Simulation summary

We ran DD-RSH-CAM on the Na_{Ge} defect in orthorhombic germanium selenide (remark: this method missed its lab check) and found that its highest stable charge is 0.00 e and its lowest stable charge is -1 e. We ran HISS on interstitial O in amorphous InGaZnO4 of low density (5.53 g/cm³) (at a site where it rests at charge 0 as a peroxide ion, with O bonded to Zn at 2.00 Å, In at 2.12 Å, Zn at 2.35 Å, In at 2.64 Å, and O bonded to In at 2.09 Å, Fermi level at the conduction band minimum, against ½O2) (remark: a learned potential made the glass; not checked against measurements, and a related check on crystals missed; one site in one model) and found that its formation energy (charge 0) is 1.09 eV and its formation energy (charge -2) is -2.97 eV. We ran ωB97M-V//ωB97X-D3(BJ) on the gas-phase ion-pair formation e⁻ + RuCp(SiH3)(CO)2 → Ru(SiH3)(CO)2⁺ (rearranged) + Cp⁻ + e⁻ (remark: not checked against measurements) and found that its thermochemical threshold energy at 0 K is 9.79 eV. We ran HSE06 on the S_{O} defect in monoclinic zirconia (most favourable atomic arrangement for each defect charge) (remark: not checked against measurements) and found that its transition level above valence band (0/-1) is 5.10 eV, its pressure coefficient of the transition level's height above the valence band (0/-1) is 13 meV/GPa and its pressure coefficient of the transition level's depth below the conduction band (0/-1) is -17 meV/GPa. When the reaction O-H* + Ru(EtCp)2 → O-Ru(EtCp)* + EtCpH (Ru(EtCp)2 = bis(ethylcyclopentadienyl)ruthenium) at a full inhibitor layer of butyltrihydroxysilane (bound by Si(nBu)(OH)3 → SiC4H11O3* + H*; 2.8 per nm²) on methylated a-SiO2 (SiOCH model) with 2.8 Si-CH3 and 1.4 OH per nm² (1.45 nm² periodic slab model) is calculated with rev-vdW-DF2//r²SCAN+rVV10 (remark: not checked against measurements; one patch of a glass that a learned potential made; the slab may have a lower form), the reaction energy (from the separated reactants to the adsorbed products) is 2.01 eV and the reaction energy (from the separated reactants to the separated products) is 2.90 eV. When wurtzite GaN alloyed with Mg and Ta at 33.3% and 16.7% of the cation sites, respectively (zero stress, one Ga24Mg16Ta8N48 special quasirandom structure (SQS)) is calculated with r²SCAN+rVV10, the volume per cation site is 24.48 Å³, the c/a ratio is 1.573 and the mean internal parameter u is 0.3850. When the gas-phase reaction SiF3(OH) → SiF3 + OH is calculated with ωB97M(2)//PBE0-D3(BJ) (remark: not checked against measurements), the bond dissociation enthalpy at 298 K is 578.3 kJ/mol. We ran RPBE-D3(0) on r²SCAN+rVV10 geometries on atomic bromine (one atom) on a freestanding monolayer h-BN nanosheet with a single B-site vacancy (at the point of landing) and found that its size of the largest atomic moment that opposes the main one (in its PAW sphere) is 0.53 μB and its size of the largest atomic moment (in its PAW sphere) is 0.53 μB. When an O atom (bonded to 3 In and 1 Zn; 2.97 Å from the defect) at an O vacancy holding one H (charge +1; as H on metal; the missing O was bonded to 4 In; nearest metals In at 1.9 Å, In at 2.2 Å, In at 2.5 Å, Zn at 2.9 Å and In at 2.9 Å) in amorphous indium-zinc oxide (1:2 In:Zn) is calculated with HSE06 on r²SCAN geometries (remark: such values missed their lab check; a learned potential made the glass), the quadrupole coupling C_Q of ¹⁷O is 2.76 MHz. When the transition state of the gas-phase reaction Hf(CH3)2Cp2 + SiH(OSiH3)3 → Hf(Si(OSiH3)3)(CH3)Cp2 + CH4 (singlet path; second reactant: a molecular model of a hydride; surface modeled: silica) is calculated with ωB97X-D3(BJ), the H-C distance (forming bond) is 1.50 Å and the H-C Mayer bond order (forming bond) is 0.32. We ran HISS + one-dimensional multiphonon theory with HSE06 coupling on interstitial Si in 4H-SiC (P63mc) (net spin 1 μB at charge -1 and 0 μB at charge -2) (remark: one charge is never the lowest (negative U); such values missed their lab check badly, and real capture can be far faster) and found that its direct multiphonon capture cross-section at 300 K (electron capture at charge -1) is 6.3e-17 cm². We ran ωB97M-V//ωB97X-D3(BJ) on gaseous GaF(NH2) (name: amidofluorogallium) and found that its change in the cation's energy on relaxing from the neutral's geometry is -1.30 eV and its change in the anion's energy on relaxing from the neutral's geometry is -0.43 eV. When the F_{i} defect in baddeleyite-type hafnium oxide (total magnetization (μB): 2 for q = +1, 1 for q = 0, metastable minimum for q = +1) is calculated with HSE06 (remark: the same atoms are lower as another defect; the host also self-traps holes; such energies were too low in their lab check), the vertical photoionization energy (hole release from charge +1) is 1.56 eV. When Heusler ScPt2In (structure optimized with r2SCAN) is calculated with r²SCAN + Boltzmann transport with a constant mean free path (remark: not checked against measurements; the lattice has imaginary phonons at 295 K in one or more functionals), the transverse orbital magnetoresistance Δρ/ρ (averaged over three axes, with field times mean free path at 100 T nm) is 1.2 %, the transverse orbital magnetoresistance Δρ/ρ (averaged over three axes, with field times mean free path at 1000 T nm) is 32 %, the longitudinal orbital magnetoresistance Δρ/ρ (averaged over three axes, with field times mean free path at 100 T nm) is 0.38 % and the longitudinal orbital magnetoresistance Δρ/ρ (averaged over three axes, with field times mean free path at 1000 T nm) is 8.9 %. We ran r2SCAN on an O atom (bonded to 2 Ga and 1 Zn; 2.87 Å from the defect) at an O vacancy (charge 0; the missing O was bonded to 1 In and 2 Ga; nearest metals Ga at 1.4 Å, In at 1.7 Å, Ga at 2.9 Å, Zn at 3.3 Å and Ga at 3.4 Å) in amorphous 1:2:1 indium-gallium-zinc oxide (remark: not checked against measurements; a learned potential made the glass; with the core hole its sign may differ) and found that its initial-state O 1s binding-energy shift (relative to its element's mean in the defect-free film) is -0.28 eV and its initial-state O 1s binding-energy shift (relative to the same atom without the defect) is -0.25 eV. When scission of CH2NH* into CH2N* and H* on γ-TiAl(110) terminated by Al is calculated with RPBE//rev-vdW-DF2 (remark: not checked against measurements), the reaction energy (each species adsorbed separately) is -1.00 eV.